ClCuHgS in Pbam by HSE06 hybrid DFT => theoretical min. direct gap 1.82 eV, theoretical band gap in the presence of spin-orbit coupling 1.79 eV, theoretical minimum direct band gap with spin-orbit coupling 1.83 eV [expt.: ClCuHgS (orthorhombic): band gap 1.52 eV (298 K)]
C$_{14}$H$_{24}$Si$_2$ in C2/m by r²SCAN+rVV10 => theoretical min. direct gap 4.90 eV
Cl$_3$H$_4$MnN in P2$_1$/c by HSE06 hybrid DFT => theoretical min. direct gap 5.36 eV
C$_7$H$_6$Cl$_4$N$_2$O$_2$ in Cc by HSE06 hybrid DFT => theoretical min. direct gap 3.79 eV, theoretical band gap in the presence of spin-orbit coupling 3.79 eV
Br$_4$HgPb in C2/m by HSE06 hybrid DFT => theoretical min. direct gap 3.10 eV, theoretical band gap in the presence of spin-orbit coupling 2.47 eV, theoretical minimum direct band gap with spin-orbit coupling 3.04 eV
AgCaO$_8$S$_2$ in P-1 by HSE06 hybrid DFT => theoretical min. direct gap 2.21 eV
AlK$_3$O$_8$P$_2$ in C2/m by HSE06 hybrid DFT => theoretical min. direct gap 7.25 eV, theoretical band gap in the presence of spin-orbit coupling 7.03 eV
AlCrO$_3$ in R-3 by HSE06 hybrid DFT => theoretical min. direct gap 5.36 eV
Ba$_3$Cu$_2$O$_9$Pu in C2/m by HSE06 hybrid DFT => theoretical min. direct gap 1.91 eV
AcSeS in P21/c by HSE06 hybrid DFT => theoretical min. direct gap 1.95 eV, theoretical band gap in the presence of spin-orbit coupling 0.74 eV, theoretical minimum direct band gap with spin-orbit coupling 1.95 eV
Dy3NSe3 in Pnma by HSE06 hybrid DFT (remark: 4f levels left out) => theoretical min. direct gap 1.95 eV
Fr2KCeF6 in Fm-3m by HSE06 hybrid DFT => theoretical min. direct gap 3.40 eV
ordered Cs$_{0.25}$Na$_{0.75}$PaO$_3$ in Im-3 by HSE06 hybrid DFT => theoretical min. direct gap 5.14 eV, theoretical band gap in the presence of spin-orbit coupling 4.35 eV, theoretical minimum direct band gap with spin-orbit coupling 4.46 eV
C$_3$H$_{10}$N$_{10}$O in P-1 by HSE06 hybrid DFT => theoretical min. direct gap 4.02 eV, theoretical band gap in the presence of spin-orbit coupling 4.02 eV
CaIn$_2$S$_4$ (calcium indium sulfide) in Cccm by HSE06 hybrid DFT => theoretical min. direct gap 3.22 eV, theoretical band gap in the presence of spin-orbit coupling 3.11 eV [expt.: CaIn2S4 (Fd-3m): band gap 1.98 eV]
Ag$_2$Cl$_6$Os in R-3 by HSE06 hybrid DFT => theoretical min. direct gap 1.48 eV